Simulation summary

Ge-Si bond oxidation in SiGe (modeled as a Ge(SiH₃)(OH)₂-SiH₃ cluster) by peracetic acid (PAA) in aqueous solution, 3 extra explicit H2O, [etchant] = 1 M, multistep oxidation pathway by PBE0-D3(BJ)/SMD//B3LYP-D4 (remark: this method missed its lab check) => Gibbs energy of the reactant complex relative to the separated reactants (25 °C) 13.7 kJ/mol, Gibbs energy of the first transition state relative to the separated reactants (Ge-O forms and 3 H transfers, 25 °C) 63.0 kJ/mol, Gibbs energy of the first intermediate relative to the separated reactants (adduct, 25 °C) 29.0 kJ/mol, Gibbs energy of the second transition state relative to the separated reactants (Si-O forms and Ge-O breaks, 25 °C) 73.5 kJ/mol, Gibbs energy of the second intermediate relative to the separated reactants (with the bond whole, 25 °C) 58.5 kJ/mol, Gibbs energy of the third transition state relative to the separated reactants (Ge-O forms, Ge-Si breaks, O-O breaks and 2 H transfers, 25 °C) 68.6 kJ/mol
rutile GeO2 (P42/mnm), interstitial Cl, in the growth that favours it most, with chemical potentials relative to the elements of -1.2 eV for Cl by r²SCAN with HSE06 band edges (remark: a lower state may be missing; an unsure finite-size correction; not checked against measurements) => formation energy with Fermi level at valence band top (charge +3) 4.95 eV
gaseous Ti(CF3)Cl3⁻, doublet, anion of: trichloro(trifluoromethyl)titanium by ωB97X-D3(BJ) => Ti-C distance 2.177 Å, shortest Ti-Cl distance (center to ligand) 2.263 Å, longest Ti-Cl distance (center to ligand) 2.281 Å, smallest C-Ti-Cl angle 101 degrees, largest C-Ti-Cl angle 106 degrees, smallest Cl-Ti-Cl angle 108 degrees
wurtzite gallium nitride, phosphorus at the nitrogen position neighboring the nitrogen vacancy, charge 0, spin 1/2, about Cs symmetry, nucleus: Ga with 4 N at 1.94 to 1.95 Å, 3.2 Å from the atom with the most spin, mean of 2 alike by DD-PBE0 on HSE06 geometries => quadrupole coupling eQVzz/h of ⁶⁹Ga -2.57 MHz, net spin on the atom (in its Voronoi cell) 0.006 electrons
bare amorphous InGaZnO4, surface In atom (bonded to 4 O, and to Cl of the adsorbate; 1.0 Å below the adsorbate-free surface's top heavy atom) beside intact adsorbed InCl3, coverage 0.86 per nm² by HSE06 ΔSCF on r²SCAN+rVV10 geometries (remark: its lab check passed, but had no case like this; one small patch, and a learned potential made the glass; its calibration, in a metal, may not carry over) => core-level In 3d5/2 binding energy (from the vacuum level of the adsorbate-free surface, calibrated to one measured line) 450.51 eV
reaction Ti(CH3CH(CH3)O)3(NH)* → Ti(CH3CH(CH3)O)2(NH)* + CH3CH(CH3)O* on N/Ti-terminated TiN(100) by r²SCAN+rVV10//rev-vdW-DF2 (remark: the same calculation in rev-vdW-DF2 missed its lab check) => activation barrier from the adsorbed reactant 1.42 eV
Al at the coincidence interface of Rh(111) with bcc Ta(110), one solute atom per 0.75 nm², matched at 6:5 surface cells, rotated by 19.5°, Ta strained by -0.4% and -2.4% by RPBE (remark: not checked against measurements; an idealized interface, with no sites tried inside the Ta) => segregation energy from a substitutional site in bulk Rh (negative if bound) (most stable site) -0.05 eV
dissociation of adsorbed AlH₂(CH₂CHCH₂) into adsorbed AlH(CH₂CHCH₂) and H on the Al/Rh-terminated RhAl(110) surface by harmonic transition-state theory on RPBE//rev-vdW-DF2 => log10 of the forward rate constant in s⁻¹ (200 °C) 12.8, log10 of the forward rate constant in s⁻¹ (300 °C) 12.8, log10 of the forward rate constant in s⁻¹ (400 °C) 12.8, log10 of the backward rate constant in s⁻¹ (300 °C, per site at unit coverages) 12.0, log10 of the reaction probability per collision from the gas (300 °C) 0.0
a free-standing (101) film of 8 cation layers cut from polar orthorhombic (Pca21) Hf0.5Zr0.5O2, polar axis c, Hf and Zr in alternate planes, with 3 H2O taken up on each face per 37 Å² cell by r²SCAN+rVV10 (remark: not checked against measurements; it may have no barrier to the lower form; only metastable) => effective coordination number in cation layer 1 (counted from the polarization's positive face) 6.6, effective coordination number in cation layer 2 (counted from the polarization's positive face) 6.6, effective coordination number in cation layer 3 (counted from the polarization's positive face) 6.7, effective coordination number in cation layer 4 (counted from the polarization's positive face) 6.5, effective coordination number in cation layer 5 (counted from the polarization's positive face) 6.6, effective coordination number in cation layer 6 (counted from the polarization's positive face) 6.5
Rh(111) (clean surface), C atom (bonded to 2 F, and to 2 Rh of the surface) of intact adsorbed CF2, adsorption density 1.01 nm⁻² by r²SCAN ΔSCF on r²SCAN+rVV10 geometries (remark: not checked against measurements) => core-level C 1s binding-energy shift (relative to C bonded to 2 F in gaseous CF2, after adding the adsorbate-free surface's work function) -6.14 eV, initial-state part of the C 1s shift (relative to C bonded to 2 F in gaseous CF2, after adding the adsorbate-free surface's work function) -0.30 eV, final-state (screening) part of the C 1s shift (relative to C bonded to 2 F in gaseous CF2, after adding the adsorbate-free surface's work function) -5.84 eV
β-silicon nitride, carbon at the silicon position, charge -1, spin 1/2, about C1 symmetry, nucleus: Si with 4 N at 1.72 to 1.77 Å, 3.0 Å from the atom with the most spin by PBEsol on HSE06 geometries (remark: this charge is never the stable one; the isotropic part lacks core polarization) => isotropic ²⁹Si hyperfine coupling a -88.9 MHz, axial ²⁹Si hyperfine coupling b (A∥ = a + 2b) -4.16 MHz
B₄C (boron carbide) (Cm), antimony at the carbon position, at the 2a Wyckoff position with 6 B nearest neighbours, average distance 1.74 Å by HSE (remark: the host's gap may be too narrow; this method missed its lab check) => transition level above valence band (+1/-1) 2.89 eV, transition level below conduction band (+1/-1) 0.90 eV
gaseous LaI2, name: lanthanum diiodide by binary-encounter-Bethe (BEB) theory on Hartree-Fock orbitals with an ωB97M-V threshold (remark: not checked against measurements; Hartree-Fock's electronic state may differ from DFT's) => total electron-impact ionization cross section at 50 eV 17.5 Å², total electron-impact ionization cross section at 70 eV 16.9 Å², total electron-impact ionization cross section at 100 eV 15.3 Å², total electron-impact ionization cross section at 200 eV 10.9 Å², total electron-impact ionization cross section at 500 eV 5.95 Å², total electron-impact ionization cross section at 1000 eV 3.50 Å²
Te-doped 3C-SiC (F-43m, 7.6×10²⁰ cm⁻³, 1.56% of Si sites substituted), periodically repeated neutral dopants, lattice constants fixed at the undoped r2SCAN values, no SOC by HSE06 on r²SCAN geometries (remark: not checked against measurements) => Fermi level above the conduction band edge 0.637 eV
p(2×1)-O/Mo(110) (0.5 ML, threefold hollow), surface Mo atom (bonded to H, O and 10 Mo; 1.1 Å below the adsorbate-free surface's top heavy atom) beside reacted HF (split into F (on Mo) and H (on Mo)), adsorption density 0.89 nm⁻² by r²SCAN+rVV10 (remark: other products may be lower) => bond length Mo-H 1.86 Å, bond length Mo-O 2.05 Å, shortest bond length Mo-Mo 2.65 Å, longest bond length Mo-Mo 3.20 Å
(100) AlPd surface (P2₁3), outer planes as cut: AlPd/AlPd/Pd/Al at depths of 0.0/1.0/2.4/2.5 Å by RPBE//rev-vdW-DF2 (remark: not checked against measurements) => surface energy 1.22 J/m²